Simulation summary

Formula & Symmetry & Case & Functional & Remark & Result \\
\hline
(0001)-oriented NiAl6 surface & R-3 & 11.2-Å-thick slab & r2SCAN meta-GGA & doubtful & density of states within about 0.2 eV of the Fermi energy 0.372 states/eV per atom \\
(001)-oriented Ba2ScO4 surface & I4/mmm & 13.2-Å-thick slab & r²SCAN+rVV10 & - & density of states within about 0.2 eV of the Fermi energy 1.213 states/eV per atom \\
(10-10)-oriented Sc3PtZn3Si2 surface & P-62m & 11.3-Å-thick slab & DFT (PBEsol) & - & density of states within about 0.2 eV of the Fermi energy 0.448 states/eV per atom \\
Ti5Co4Al & P4/mmm & (110) surface, 4.1 Å film & DFT (PBEsol) & - & density of states within about 0.2 eV of the Fermi energy 0.972 states/eV per atom; largest local magnetic moment (spin contribution) 0.000 Bohr magnetons \\
Ir3InAl2 & P4/mmm & - & r²SCAN+rVV10 & - & density of states within about 0.2 eV of the Fermi energy 0.275 states/eV per atom \\
VW2GeSi5 & I4mm & - & DFT-LDA & - & density of states within about 0.2 eV of the Fermi energy 0.271 states/eV per atom \\
Ba3Al2Sn2 & - & (100)-oriented slab, thickness ≈ 11 Å, In substituted for the outermost Al & rev-vdW-DF2 & - & density of states within about 0.2 eV of the Fermi energy 1.035 states/eV per atom \\
(110)-oriented CoSn4 surface & I4_1/acd & 8.7-Å-thick slab & r2SCAN meta-GGA & - & density of states within about 0.2 eV of the Fermi energy 0.444 states/eV per atom \\